## free-standing wz-ZnO(11-20) (bulk space group P6_3mc, thickness of 10 cation layers), added O coverage of 1 per 29 Å² on each face, bound as peroxide
one-shot HSE06 on r2SCAN+rVV10 orbitals and geometries results
remark: not checked against measurements; the k-mesh can miss a band edge
bulk-referenced electron affinity (average of the two surfaces): 5.17 eV

## gas-phase reaction [Mg(acac)2]2 → 2 Mg(acac)2, acac: acetylacetonato
ωB97M(2)//PBE0-D3(BJ) results
remark: not checked against measurements
enthalpy change of dissociation at 298 K: 125.9 kJ/mol

## amorphous InZnO_x (In/Zn = 1/3), Zn atom (bonded to 4 O; to 5 O without the defect; 2.66 Å from the defect) at an O vacancy holding one H (charge -1; as H on metal; the missing O was bonded to 3 In and 1 Zn; nearest metals In at 1.7 Å, Zn at 2.0 Å, Zn at 2.2 Å, Zn at 2.7 Å and Zn at 3.0 Å)
LAK on r2SCAN geometries results
remark: such values missed their lab check; a learned potential made the glass; it may ionize in a larger cell; metals trap two of the electrons, and in HSE06 such forms are almost never as stable as charge +1
⁶⁷Zn quadrupolar coupling constant C_Q: 14.9 MHz

## surface reaction CH3N_ads → CH3_ads + N_ads on IrAl(110), Al/Ir termination
RPBE//rev-vdW-DF2 results
remark: not checked against measurements
energy change of the surface reaction, each species adsorbed on its own: 0.67 eV

## freestanding (100)-oriented Hf0.5Zr0.5O2 thin film 6 cation layers thick, cut from the ferroelectric orthorhombic Pca2_1 phase, polar axis c, Hf and Zr in alternate planes, 1×2 cell, bare, doped with 1 Ge for Hf per 51 Å² cell, dopants in the second cation layer at the face with the lower vacuum level before doping
LDA on r2SCAN+rVV10 geometries results
remark: the same calculation in r2SCAN+rVV10 missed its lab check; includes the doped film's leaving its phase with the dopants in the middle
segregation energy from the film's middle (negative if favorable): 0.043 eV per Ge

## HfZrO4 [Pc], W on Hf's site next to a vacancy of Zr, an ordered alloy, in its lowest form at each charge
r2SCAN results
remark: not checked against measurements
relaxation volume in charge state -4 with the Fermi level at the valence band maximum: 7.8 Å^3
Ω_rel for q = -4 with EF at the conduction-band minimum: -0.6 Å^3

## Ru(0001) with a quarter monolayer of atomic oxygen adsorbed at hcp hollows in a (2×2) arrangement, C atom (in C3H7ClSi; bonded to 2 H and 2 C) of reacted Si(nPr)Cl3 (split into C3H7ClSi (on O and Ru) and 2 × Cl (on Ru)), coverage = 0.99/nm2
r2SCAN on r2SCAN+rVV10 geometries results
remark: other products may be lower
ground-state QTAIM charge of C: 0.05 e
C Bader charge (core-hole state, incl. hole charge): -1.06 e
number of electrons gained by the adsorbate on core-hole formation from Bader analysis, which overestimates the charge transfer: 0.64

## cubic Ir [Fm-3m, cubic], 1/6[11-2](111) slip
PBEsol on r2SCAN geometries results
remark: not checked against measurements
unstable stacking energy, atoms relaxed only perpendicular to the fault plane: 730 mJ/m²
GSFE at full slip (normal relaxation only): 388 mJ/m²